DFT results

HSE06 run on spinel magnesium scandium selenide finished: lowest optical phonon at the zone centre (negative if imaginary) = 69.13 cm⁻¹
r2SCAN run on niobium gallium carbide MAX phase [P63/mmc, #194], +1.6% equibiaxial strain in (10-10) finished: lowest optical phonon at the zone centre (negative if imaginary) = 78.34 cm⁻¹
HSE06 run on ordered Sn1.5Si1.5Pb [Amm2, #38] finished: lowest optical phonon at the zone centre (negative if imaginary) = 24.81 cm⁻¹
r2SCAN run on Sc2GaAl3N6 [P3m1, #156] finished: lowest optical phonon at the zone centre (negative if imaginary) = 103.9 cm⁻¹, mean lattice thermal conductivity at 300 K = 11.29 W/(m K), lattice thermal conductivity across the c axis at 300 K = 12.76 W/(m K), mean lattice thermal conductivity at 300 K with a single isotope of each element = 11.33 W/(m K)
HSE06 run on LiMgPtAs [F-43m], on the lattice of LiMgPtSb finished: lowest optical phonon at the zone centre (negative if imaginary) = -76.12 cm⁻¹
PBEsol run on B2AsN [P-4m2, #115], under 2 GPa pressure finished: lowest optical phonon at the zone centre (negative if imaginary) = 307.6 cm⁻¹
PET-OMat-S (machine-learned potential) run on EuAg3Ga [I4mm, #107] (remark: doubtful: it relaxed to a cell whose proportions differ from the given one's by over 8%) finished: lowest optical phonon at the zone centre (negative if imaginary) = 50.88 cm⁻¹
GFN1-xTB (tight binding) run on ruthenium metal (Ru) [R-3m, #166] finished: lowest optical phonon at the zone centre (negative if imaginary) = 105.0 cm⁻¹
r2SCAN run on W10AgAu [C2/m, #12], in the unit cell of Ta10AgAu finished: lowest optical phonon at the zone centre (negative if imaginary) = 40.17 cm⁻¹
PET-MAD-S 1.6 (machine-learned potential) run on ordered NaLi2As0.5Sb0.5 [Pmm2, #25] finished: lowest optical phonon at the zone centre (negative if imaginary) = 85.40 cm⁻¹
PET-MAD-S 1.6 (machine-learned potential) run on CdPb3SSeTe2 [Cm] finished: lowest optical phonon at the zone centre (negative if imaginary) = 29.30 cm⁻¹
SevenNet-l3i5 (machine-learned potential) run on K2Li2ThS4 [C2/m, #12] finished: lowest optical phonon at the zone centre (negative if imaginary) = 58.70 cm⁻¹
PBEsol run on Mg2Y2Au2AgZn [P-4m2] finished: lowest optical phonon at the zone centre (negative if imaginary) = 31.47 cm⁻¹, resistivity from phonons at 300 K (in the basal plane) = 27.39 μΩ cm, resistivity from phonons at 300 K (along c) = 27.20 μΩ cm, electron-phonon coupling constant λ = 0.592, electrons' mean free path at 300 K = 4.689 nm
rVV10 run on ZrSn2S4Se2 [P3m1, #156], +1.5% uniaxial deformation along [11-20] finished: lowest optical phonon at the zone centre (negative if imaginary) = 21.22 cm⁻¹
GFN1-xTB (tight binding) run on Sn2Ge5C [Cmm2, #35], +1.6% equibiaxial strain in (100) finished: lowest optical phonon at the zone centre (negative if imaginary) = -32.33 cm⁻¹
PBEsol run on CdLa2PbO6 [R3] finished: lowest optical phonon at the zone centre (negative if imaginary) = 105.3 cm⁻¹, mean electronic relative permittivity = 5.559, long-wavelength refractive index (mean over directions) = 2.358, birefringence (extraordinary less ordinary index) = -0.082
r2SCAN run on ScZrV2As2 [I4mm, #107] finished: lowest optical phonon at the zone centre (negative if imaginary) = 136.2 cm⁻¹
PBEsol run on Ga4AlN4As [R3m] finished: lowest optical phonon at the zone centre (negative if imaginary) = 40.70 cm⁻¹
PET-OMat-S (machine-learned potential) run on RhAu [I41/amd] finished: lowest optical phonon at the zone centre (negative if imaginary) = 116.6 cm⁻¹
PBEsol run on Sc2IrCu [Fm-3m, #225], +1.6% equibiaxial strain in (110) finished: lowest optical phonon at the zone centre (negative if imaginary) = 91.17 cm⁻¹
PBEsol run on Ba2Ir2AgRhB4 [C222] finished: lowest optical phonon at the zone centre (negative if imaginary) = 75.55 cm⁻¹
PET-OMat-S (machine-learned potential) run on ordered BeSn0.5Si0.5As2 [I-4, #82], -1.6% equibiaxial strain in (110) finished: lowest optical phonon at the zone centre (negative if imaginary) = 92.27 cm⁻¹
PBEsol+SOC run on FrCsAgGaCl6 [F-43m, #216] finished: lowest optical phonon at the zone centre (negative if imaginary) = 46.93 cm⁻¹
HSE06 run on ZnNbCu4 [F-43m] finished: lowest optical phonon at the zone centre (negative if imaginary) = 71.20 cm⁻¹